First-principles data

[mBJ] C10H14O4Pt (P-1), at 4 GPa (remark: doubtful): harmonic mean of the directional hole effective masses = 1.724 m_0
[DFT-LDA] GaBN₂ (P6̄m2, hexagonal) (remark: doubtful: it relaxed to a cell whose proportions differ from the given one's by over 8%): harmonic mean of the directional hole effective masses = 0.559 m_0
[rVV10] C₅H₈NO₃PS (P2₁/c, monoclinic), at 1.5 GPa (remark: doubtful: two programs disagree under rVV10): harmonic mean of the directional hole effective masses = 4.283 m_0
[r2SCAN meta-GGA] BeZnTe₂ (Pna2₁, orthorhombic): harmonic mean of the directional hole effective masses = 0.343 m_0
[DFT (PBEsol)] PbCd₂HgSe₄ (Aem2, orthorhombic): harmonic mean of the directional hole effective masses = 0.792 m_0, ΔE vs. I4̄2m order = 0.772 meV per atom
[DFT-LDA] CaAl2Te4 (P-42m) (remark: doubtful): harmonic mean of the directional hole effective masses = 0.794 m_0
[GLLB-SC] AgCd2GaS4 (Pmn21), -3.6% uniaxial strain along [001]: harmonic mean of the directional hole effective masses = 0.471 m_0
[DFT-LDA] MgGa₂Se₄ (P4̄2m, tetragonal), on the lattice of MgIn2Se4 (remark: doubtful): harmonic mean of the directional hole effective masses = 0.404 m_0